Computed values

We ran r²SCAN on GaRuZr [P-62m] and found that its states at the Fermi level per eV per atom of its element (Zr 4d) is 0.84, its states at the Fermi level per eV per atom of its element (Ru 4d) is 0.58, its states at the Fermi level per eV per atom of its element (Ga 4s) is 0.035 and its states at the Fermi level per eV per atom of its element (Ga 4p) is 0.55.
We ran r²SCAN+rVV10 on BiSe6Sn5 [C2/m] and found that its states at the Fermi level per eV per atom of its element (Bi 6s) is 0.005, its states at the Fermi level per eV per atom of its element (Bi 6p) is 0.76, its states at the Fermi level per eV per atom of its element (Sn 5s) is 0.017, its states at the Fermi level per eV per atom of its element (Sn 5p) is 0.30 and its states at the Fermi level per eV per atom of its element (Se 4p) is 0.063.
When AuCu2PtTi2Zn2 [P-4m2] is calculated with r²SCAN, the states at the Fermi level per eV per atom of its element (Ti 3d) is 1.67, the states at the Fermi level per eV per atom of its element (Pt 5d) is 0.27, the states at the Fermi level per eV per atom of its element (Cu 3d) is 0.22, the states at the Fermi level per eV per atom of its element (Au 5d) is 0.086 and the states at the Fermi level per eV per atom of its element (Zn 3d) is 0.010.
When NiRh4Y5 [P4/mmm] is calculated with r²SCAN, the states at the Fermi level per eV per atom of its element (Y 4d) is 0.35, the states at the Fermi level per eV per atom of its element (Ni 3d) is 0.58 and the states at the Fermi level per eV per atom of its element (Rh 4d) is 0.39.
When HfSb [Cmcm] is calculated with r²SCAN, the states at the Fermi level per eV per atom of its element (Hf 5d) is 0.92, the states at the Fermi level per eV per atom of its element (Sb 5s) is 0.012 and the states at the Fermi level per eV per atom of its element (Sb 5p) is 0.17.
When V12Zn3Ga [Pmmm] is calculated with r²SCAN, the states at the Fermi level per eV per atom of its element (V 3d) is 1.13, the states at the Fermi level per eV per atom of its element (Zn 3d) is 0.037, the states at the Fermi level per eV per atom of its element (Ga 4s) is 0.026 and the states at the Fermi level per eV per atom of its element (Ga 4p) is 0.21.
We ran r²SCAN on Au4CaIn [Cmmm] and found that its states at the Fermi level per eV per atom of its element (Ca 3d) is 0.35, its states at the Fermi level per eV per atom of its element (Au 5d) is 0.057, its states at the Fermi level per eV per atom of its element (In 5s) is 0.16 and its states at the Fermi level per eV per atom of its element (In 5p) is 0.32.
We ran r²SCAN on FeRhIrZn [F-43m] and found that its states at the Fermi level per eV per atom of its element (Fe 3d) is 0.16, its states at the Fermi level per eV per atom of its element (Rh 4d) is 0.42, its states at the Fermi level per eV per atom of its element (Ir 5d) is 0.48 and its states at the Fermi level per eV per atom of its element (Zn 3d) is 0.014.